* Cr(SO4)2Cl (space group C2/m): r²SCAN+U+rVV10 2p-projected electron count per O site in the occupied bands 4.8, band center ε_2p − EF of occupied O states -3.53 eV
* Ba5TeS4 (space group C2/m): r²SCAN+rVV10 5p-projected electron count per Ba site in the occupied bands 6.0, centroid of the occupied Ba 5p PDOS (E_VBM = 0) -12.15 eV, 5s-projected electron count per Te site in the occupied bands 1.8, centroid of the occupied Te 5s PDOS (E_VBM = 0) -9.07 eV, 5p-projected electron count per Te site in the occupied bands 5.4, centroid of the occupied Te 5p PDOS (E_VBM = 0) -0.78 eV
* C11H4Cl2F3N5O3S4 (space group P-1): r²SCAN+rVV10 2p-projected electron count per N site in the occupied bands 3.3, centroid of the occupied N 2p PDOS (E_VBM = 0) -4.76 eV, 3p-projected electron count per S site in the occupied bands 3.0, centroid of the occupied S 3p PDOS (E_VBM = 0) -4.89 eV, 3p-projected electron count per Cl site in the occupied bands 5.0, centroid of the occupied Cl 3p PDOS (E_VBM = 0) -3.84 eV
* NH4BAsO4F (space group Cc): r²SCAN+rVV10 4s-projected electron count per As site in the occupied bands 0.6, centroid of the occupied As 4s PDOS (E_VBM = 0) -8.70 eV, 4p-projected electron count per As site in the occupied bands 1.2, centroid of the occupied As 4p PDOS (E_VBM = 0) -4.57 eV, 2p-projected electron count per O site in the occupied bands 4.9, centroid of the occupied O 2p PDOS (E_VBM = 0) -2.12 eV
* Co8O2(AsO6)(AsO4)2 (space group C2/m): r²SCAN+U 3d-projected electron count per Co site in the occupied bands 7.2, centroid of the occupied Co 3d PDOS (E_VBM = 0) -2.95 eV, 4s-projected electron count per As site in the occupied bands 0.6, centroid of the occupied As 4s PDOS (E_VBM = 0) -10.11 eV, 4p-projected electron count per As site in the occupied bands 1.2, centroid of the occupied As 4p PDOS (E_VBM = 0) -6.35 eV
* Pb2CoWO6 (space group C2/m): r²SCAN+U 6s-projected electron count per Pb site in the occupied bands 1.9, centroid of the occupied Pb 6s PDOS (E_VBM = 0) -5.84 eV, 6p-projected electron count per Pb site in the occupied bands 0.8, centroid of the occupied Pb 6p PDOS (E_VBM = 0) -3.80 eV, 3d-projected electron count per Co site in the occupied bands 7.1, centroid of the occupied Co 3d PDOS (E_VBM = 0) -2.59 eV
* Ti2Pd3In (space group P-3m1): r2SCAN meta-GGA 5p-projected electron count per In site in the occupied bands 2.6, band center ε_5p − EF of occupied In states -3.09 eV
* In2AlCrO6 (space group R3): r²SCAN+U 3d-projected electron count per Cr site in the occupied bands 4.1, centroid of the occupied Cr 3d PDOS (E_VBM = 0) -2.13 eV, 2p-projected electron count per O site in the occupied bands 5.0, centroid of the occupied O 2p PDOS (E_VBM = 0) -3.18 eV